Calculated properties

According to HSE06 ΔSCF, an O atom (bonded to 3 Zr at 2.05 to 2.10 Å; 5.9 Å into the monoclinic ZrO2 from the interface) in a stack of monoclinic ZrO<sub>2</sub>(001)/amorphous SiO<sub>2</sub> stack (remark: atoms' shifts narrowly missed their lab check; one small model of the interface) has a core-level O 1s binding-energy shift (relative to the mean line inside the monoclinic ZrO2) of -0.08 eV. According to PBEsol on r²SCAN geometries, Ru on Ti's site in TiSi2 (space group Fddd) (remark: not checked against measurements) has a solution energy (against bulk Ru and bulk Ti) of 0.40 eV. At the B3LYP-D4/C-PCM level, TS1 for Ge–Si bond cleavage in Ge(OH)<sub>3</sub>-SiH<sub>3</sub> (SiGe cluster model) by aqueous HF<sub>2</sub>⁻ (3 further explicit waters, etchant at 1 mol/L, associative path; at this point: Ge-F forms) shows a Ge-Si distance (bond to the leaving group) of 2.375 Å, a magnitude of the imaginary frequency of 80 cm-1, a Ge-F distance (forming bond) of 2.477 Å and an angle between the forming bond and the bond to the leaving group of 73 degrees. At the DFT-r2SCAN level, rhodium at the cobalt position in cobalt disilicide (space group No. 225) shows a relaxation volume (192-site supercell) of 7.1 Å³, a distance from the defect atom to the nearest Si atom of 2.41 Å and a Bader charge of the Rh defect atom of -1.73 e. At the DFT-r2SCAN level, layered hexagonal (held flat) ZnO with Mg on 58.3% of the cation sites (stress-free, one quasi-random Mg28Zn20O48 cell) (remark: not checked against measurements) shows an energy relative to the wurtzite phase of -1.7 meV per formula unit. According to CCSD(T)//ωB97X-D3(BJ), the gas-phase ion-pair formation e⁻ + GeO → Ge⁺ + O⁻ + e⁻ (remark: not checked against measurements) has a thermochemical threshold energy at 0 K of 13.20 eV. According to optB88-vdW//r²SCAN+rVV10, H2 adsorbed on O-MoO<sub>2</sub>Cl*-bearing amorphous HfO<sub>2</sub> surface with 6.7 OH per nm², made by O-H* + MoO<sub>2</sub>Cl<sub>2</sub> → O-MoO<sub>2</sub>Cl* + HCl (1.19 nm² surface unit cell) (remark: not checked against measurements; one patch of a glass that a learned potential made) has a molecular adsorption energy (negative if bound) of -0.13 eV. According to harmonic transition-state theory on rev-vdW-DF2, the reaction Rh(cod)(Cp)* → Rh(cyclo[CH2CH2CHCHCH2CHCHCH])(Cp)* + H* on Rh(111) precovered with 5.1 H per nm² (1.57 nm² cell, cod: 1,5-cyclooctadiene) (remark: this method missed its lab check on clean surfaces' barriers; may be too fast, as any rise to the separated fragments isn't counted) has a log10 of the forward rate constant in s⁻¹ (200 °C) of 6.1, a log10 of the forward rate constant in s⁻¹ (300 °C) of 7.4 and a log10 of the forward rate constant in s⁻¹ (400 °C) of 8.4.